{"formula": "β-Si3N4(0001) with 6.0 OH and 6.0 NH per nm², carrying the product of O-H* + MoO2Br2 → O-MoO2Br* + HBr", "case": "reaction MoO2Br* + H2 → MoHOBr(OH)*, in-plane cell area 1.50 nm²", "xc": "optB88-vdW//r2SCAN+rVV10", "remark": "not checked against measurements; the reference surface relaxed to a lower form; the slab has a lower form", "apparent barrier (transition state vs. separated reactants) [eV]": 1.58, "reaction energy to the adsorbed products, relative to the separated reactants [eV]": 0.39}
{"formula": "amorphous SiO₂ surface with an OH density of 4.1 nm⁻²", "case": "reaction [C7H17NO2Si]H* + Hf(NMe2)4 → [C7H17NO2Si]Hf(NMe2)3* + HNMe2 (Hf(NMe2)4 = tetrakis(dimethylamido)hafnium) at a full inhibitor layer of (3-aminopropyl)triethoxysilane (bound by APTES + H* → SiC7H18NO2* + C2H6O; 1.4 per nm²), in-plane cell area 1.45 nm²", "xc": "optB88-vdW//r2SCAN+rVV10", "remark": "not checked against measurements; a higher saddle may lie on the way; one patch of a glass that a learned potential made; the slab has a lower form", "apparent barrier (transition state vs. separated reactants) [eV]": -0.47, "ETS − EIS, with the adsorbed state as initial state (IS) [eV]": 0.50}
{"formula": "Cu(111) (clean surface)", "case": "reaction [C5H3N]H* + RuO4 → [C5H3N]ORuO2(OH)* at a full inhibitor layer of pyridine (bound by pyridine → C5H4N* + ½ H2; 4.7 per nm²), in-plane cell area 1.48 nm²", "xc": "rev-vdW-DF2//r2SCAN+rVV10", "remark": "not checked against measurements", "apparent barrier (transition state vs. separated reactants) [eV]": -0.62, "ETS − EIS, with the adsorbed state as initial state (IS) [eV]": 1.01, "reaction energy to the adsorbed products, relative to the separated reactants [eV]": -1.92}
{"formula": "a-SiN:H with 20 at.% H (Si₄₄N₆₂H₂₆ model)", "case": "reaction Si-N + H2 → Si-H + H-N of one molecule with one Si-N bond, minimum from a search over such bonds", "xc": "r2SCAN+rVV10", "remark": "barely checked against measurements; the glass is a bond-switching model; probably about 0.2 eV too low, to judge by coupled cluster on molecules; the attacked bond doesn't fully break", "energy of the activated complex relative to the free gas and the bare glass [eV]": 1.22}
{"formula": "amorphous HfO₂ surface with an OH density of 6.7 nm⁻²", "case": "reaction [C2H3O2]* + HfCp2Cl2 → Cl* + [C2H3O2]Hf(C5H5)2Cl* (HfCp2Cl2 = dichlorobis(cyclopentadienyl)hafnium) at a full inhibitor layer of acetic acid (bound by AcOH + OH* → C2H3O2* + H2O; 6.7 per nm²), less one molecule per cell,, in-plane cell area 1.19 nm²", "xc": "r2SCAN+rVV10", "remark": "not checked against measurements; an unconfirmed saddle; one patch of a glass that a learned potential made", "apparent barrier (transition state vs. separated reactants) [eV]": 0.60, "ETS − EIS, with the adsorbed state as initial state (IS) [eV]": 1.36}
{"formula": "amorphous Al₂O₃ surface with an OH density of 7.2 nm⁻²", "case": "reaction MoCl5 → MoCl4* + Cl* at a full inhibitor layer of 1-octanethiol (bound by OctSH + OH* → C8H17S* + H2O; 4.5 per nm²), in-plane cell area 1.11 nm²", "xc": "rev-vdW-DF2//r2SCAN+rVV10", "remark": "not checked against measurements; from a constrained structure, not a true saddle; one patch of a glass that a learned potential made; the slab has a lower form", "apparent barrier (transition state vs. separated reactants) [eV]": 2.46, "ETS − EIS, with the adsorbed state as initial state (IS) [eV]": 2.91, "shift of the transition-state energy by the inhibitor, inhibited less uninhibited surface, each at its best site [eV]": 3.87}
{"formula": "bare W(110)", "case": "reaction Mo(NMe2)4 → Mo(NMe2)3* + NMe2* (Mo(NMe2)4 = tetrakis(dimethylamido)molybdenum) at a full inhibitor layer of aniline (bound by aniline → C6H6N* + ½ H2; 2.0 per nm²), less one molecule per cell,, 1.48 nm² cell", "xc": "r2SCAN+rVV10", "remark": "not checked against measurements", "apparent barrier (transition state vs. separated reactants) [eV]": -2.91, "ETS − EIS, with the adsorbed state as initial state (IS) [eV]": 0.10, "shift of the transition-state energy by the inhibitor, inhibited less uninhibited surface, each at its best site [eV]": 1.90, "reaction energy to the adsorbed products, relative to the separated reactants [eV]": -3.56}
{"formula": "bare Ru(0001)", "case": "reaction [C4H9S]* + Ti(NMe2)4 → NMe2* + [C4H9S]Ti(NMe2)3 (Ti(NMe2)4 = tetrakis(dimethylamido)titanium) at a full inhibitor layer of butanethiol (bound by BuSH → C4H9S* + ½ H2; 5.7 per nm²), less one molecule per cell,, 1.57 nm² cell", "xc": "r2SCAN+rVV10", "remark": "not checked against measurements; from a constrained structure, not a true saddle", "apparent barrier (transition state vs. separated reactants) [eV]": 3.36, "ETS − EIS, with the adsorbed state as initial state (IS) [eV]": 4.00}
{"formula": "amorphous TiO₂ surface with an OH density of 4.1 nm⁻²", "case": "reaction [C5H13O2Si]* + Ru(tmm)(CO)3 → [C5H13O2Si]Ru(tmm)(CO)2* + CO (Ru(tmm)(CO)3 = tricarbonyl(trimethylenemethane)ruthenium) at a full inhibitor layer of trimethoxy(propyl)silane (bound by Si(nPr)(OMe)3 + H* → SiC5H13O2* + CH4O; 2.0 per nm²), in-plane cell area 1.46 nm²", "xc": "r2SCAN+rVV10", "remark": "not checked against measurements; an unconfirmed saddle; one patch of a glass that a learned potential made", "apparent barrier (transition state vs. separated reactants) [eV]": 1.05, "ETS − EIS, with the adsorbed state as initial state (IS) [eV]": 1.71}
{"formula": "pristine (100) surface of TiN", "case": "reaction [C2H3O2]* + MoCl5 → Cl* + [C2H3O2]MoCl4* at a full inhibitor layer of acetic acid (bound by AcOH → C2H3O2* + ½ H2; 5.6 per nm²), in-plane cell area 1.78 nm²", "xc": "optB88-vdW//r2SCAN+rVV10", "remark": "not checked against measurements; from a constrained structure, not a true saddle", "apparent barrier (transition state vs. separated reactants) [eV]": -0.92}
{"formula": "Co(0001) (clean surface)", "case": "reaction [C2H5O]* + MoO2Cl2 → Cl* + [C2H5O]MoO2Cl at a full inhibitor layer of ethanol (bound by EtOH → C2H5O* + ½ H2; 5.4 per nm²), in-plane cell area 1.47 nm²", "xc": "r2SCAN+rVV10", "remark": "not checked against measurements; the top may be a constrained point on the way into the layer", "apparent barrier (transition state vs. separated reactants) [eV]": -0.42}
{"formula": "phosphosilicate glass with one P to eight Si (modelled as Si32P4O74)", "case": "reaction P-O + HCl → P-Cl + H-O of one molecule with one P-O bond, at one 1.58 Å bond picked for a low transition state, with the attacked P bonded to 4 O, and the leaving O to 1 P and 1 Si at an angle of 137° to the bond", "xc": "PBE0-D3(BJ) on r2SCAN+rVV10 geometries", "remark": "barely checked against measurements; the glass is a bond-switching model; other bonds change too; probably about 0.2 eV too low, to judge by coupled cluster on molecules; the highest of 2 saddles", "energy of the activated complex relative to the free gas and the bare glass [eV]": 1.28, "activation energy relative to the molecule's lowest-energy state next to the bond [eV]": 1.49}